| formula | space group | system | theory | remark | result |
|---|---|---|---|---|---|
| TiVC₂ | I4₁/amd | - | DFT (r2SCAN) | - | bulk modulus B0 292 GPa |
| Mg₃Ni₄MnO₈ | I4/mmm | - | r2SCAN+U | the magnetic order is undecided | total magnetic moment per atom 0.31 μ_B/atom |
| NaZr₂N₂Cl₂ | R-3m | - | DFT (r2SCAN) | - | bulk modulus B0 80 GPa |
| Li₂Sr₃Mg₂Al₂N₆ | Cm | - | hybrid DFT (HSE06) | - | calculated E_gap 3.14 eV |
| Sc₃Co₄Sn | R-3m | - | DFT-PBEsol | - | calculated E_gap 0.00 eV |
| HfAuIn | P-62m | - | DFT (r2SCAN) | - | formation energy per atom -0.39 eV per atom |
| MnTa₃O₆ | P6₃22 | (0001) surface plane | DFT (r2SCAN) | - | surface energy σ 0.89 J m⁻² |
| Na₆Cu₇O₁₄ | C2/m | - | DFT (r2SCAN) | - | formation energy per atom -1.05 eV per atom |
| Zn₂AsI | I-42d | - | NEVPT2 | - | ligand-field excitation energy to the ⁴T_1(F) state of cobalt(II) 0.61 eV; energy of the ⁴T_1(⁴P) absorption band of Co²⁺ 2.22 eV |
| CoNi2 | P-3m1 | (0001) surface, slab: large | the study of adsorption in BEEF-vdW (on RPBE's structures) | - | standard deviation of the oxygen adsorption energy over the BEEF-vdW ensemble 0.19 eV |
| La₁₂Ir₅OsO₃₆ | P-1 | - | DFT (r2SCAN) | - | formation energy per atom -2.50 eV per atom |
| Mg2Cd14TeS15 | P4/mmm | - | DFT (r2SCAN) | - | bulk modulus B0 79 GPa |
| indium oxychloride | Pmmn | - | r2SCAN+rVV10 | - | total magnetic moment per atom 0.00 μ_B/atom |
| Rb₂(NO₂)Br | Pmc2₁ | - | derived from HSE06+D3, and from the study of self-trapping (r2SCAN, with the carrier's self-interaction removed), with any spin-orbit correction | - | calculated conduction band minimum relative to the small hole polaron level, with any spin-orbit correction to Eg 1.15 eV |
| Mo₃Se₄ | R-3 | - | r2SCAN+rVV10 | - | equilibrium crystal shape (ECS) elongation 1; flatness of the equilibrium crystal habit 1.03; average surface energy γ_avg of the Wulff particle 0.52 J m⁻²; 5 nm particle formation energy -0.497 eV per atom; Wadell sphericity of the Wulff polyhedron 0.88 |
| ZnBe₂S₃ | Cmc2₁ | (100) surface plane | r2SCAN+rVV10 | - | surface energy σ 0.72 J m⁻² |